Calculated properties

Calculations on the ordered AgAlTe0.5Se1.5 (110) surface in C2, no. 5 (top layer Se, then Al, from the bulk band edges) with r2SCAN+rVV10 yield an E_vac − E_VBM of 5.88 eV.

With HSE, we obtain for the EuCuTeF (100) surface in P4/nmm, no. 129 (top layer EuCuTeF, then EuCuTeF, from the bulk band edges) an E_vac − E_VBM of 3.91 eV.

Calculations on the SrLa2Ta2N6 (103) surface in I4/mmm, no. 139 (top layer N, then La and N, from the bulk band edges) with r²SCAN yield an E_vac − E_VBM of 3.06 eV.

Calculations on the (001) surface of CsLaP4O12 in P21 (ending in O (out of PO) over P (out of PO) and O, from the bulk band edges) with HSE yield an E_vac − E_VBM of 9.40 eV.

Calculations on the antifluorite Na2Te (110) surface (top layer Na2Te, then Na2Te, from the bulk band edges) with HSE yield an E_vac − E_VBM of 5.21 eV.

Calculations on the CuZn2(AsO4)2 (011) surface in P-1, no. 2 (top layer Zn, then O, from the bulk band edges) with r²SCAN yield an E_vac − E_VBM of 6.98 eV.

With r²SCAN, we obtain for the NaS2 (001) surface in I-42d, no. 122 (top layer 2 S, then Na, 2 S and 2 Na, from the bulk band edges) an E_vac − E_VBM of 5.64 eV.

With HSE, we obtain for the ordered Cd0.75Zn0.25Se (110) surface in P-43m, no. 215 (top layer CdZnSe2, then Se, from the bulk band edges) an E_vac − E_VBM of 6.32 eV.

Calculations on the GaIrS (011) surface in Pmn21, no. 31 (top layer S, then Ir, from the bulk band edges) with HSE yield an E_vac − E_VBM of 5.74 eV.

Calculations on the Li2O2 (001) surface in C2/m, no. 12 (top layer Li, then O, from the bulk band edges) with r²SCAN yield an E_vac − E_VBM of 4.42 eV.

With HSE, we obtain for the (21-30) surface of BaBPO5 in P3221 (ending in O (out of BO2) over BaPO2 (out of Ba2BP2O2), O, half a plane of O, BaP, BO (out of BO2), O, 2 O (out of 3 O), O, BO2, BaBPO2 (out of Ba2BP2O2), O, half a plane of O and BaP, from the bulk band edges) an E_vac − E_VBM of 8.06 eV.

Calculations on the C6H8Li2O4 (001) surface in P-1, no. 2 (top layer H, then H and 2 H, from the bulk band edges) with HSE yield an E_vac − E_VBM of 6.86 eV.

With r2SCAN+rVV10, we obtain for the TlF (201) surface in Pbcm, no. 57 (top layer Tl, then F, from the bulk band edges) an E_vac − E_VBM of 5.95 eV.

With r²SCAN, we obtain for the MgZn2O3 (010) surface in Cc, no. 9 (top layer MgZnO2, then Zn2O2, from the bulk band edges) an E_vac − E_VBM of 5.79 eV.

With r²SCAN, we obtain for the (10-11) surface of Ba4HfRu3O12 in R-3m (ending in Hf over Ba, from the bulk band edges) an E_vac − E_VBM of 3.63 eV.

Calculations on the BaCrP2O7 (011) surface in P-1, no. 2 (top layer O, then O and Ba, from the bulk band edges) with r2SCAN+U yield an E_vac − E_VBM of 4.50 eV.

Calculations on the Al2SnTe (101) surface in I-42d, no. 122 (top layer a half-occupied layer of Al, then Te, from the bulk band edges) with HSE yield an E_vac − E_VBM of 5.23 eV.

Calculations on the C2H2F3KO4S (101) surface in P21/c, no. 14 (top layer F (out of KHSF), then C (out of COF), a half-occupied layer of F, OF (out of COF), H, C, 2 O, O, KHSF, KHS (out of KHSF) and O, from the bulk band edges) with r2SCAN+rVV10 yield an E_vac − E_VBM of 7.49 eV.

Calculations on the Ca2Ge3O8 (31-1) surface in C2/m, no. 12 (top layer 2 O, then Ge, from the bulk band edges) with r²SCAN yield an E_vac − E_VBM of 7.11 eV.

With r²SCAN, we obtain for the ZrMo2O8 (010) surface in Pmn21, no. 31 (top layer a half-occupied layer of O, then O, Mo, 2 O, Zr, a half-occupied layer of O and O, from the bulk band edges) an E_vac − E_VBM of 10.30 eV.

Calculations on the ordered BeGe0.5Si0.5N2 (110) surface in I-4, no. 82 (top layer BeGeN2, then BeSiN2, from the bulk band edges) with HSE yield an E_vac − E_VBM of 7.19 eV.

Calculations on the (110) surface of full-Heusler Fe2NbAl in Fm-3m (ending in Fe2NbAl over Fe2NbAl, from the bulk band edges) with HSE yield an E_vac − E_VBM of 4.89 eV.

Calculations on the half-Heusler HfIrSb (331) surface (top layer Hf, then Ir, from the bulk band edges) with r²SCAN yield an E_vac − E_VBM of 3.80 eV.

With HSE, we obtain for the (110) surface of Ba3TiS5 in I4/mcm (ending in Ba2S2 over Ba, from the bulk band edges) an E_vac − E_VBM of 5.03 eV.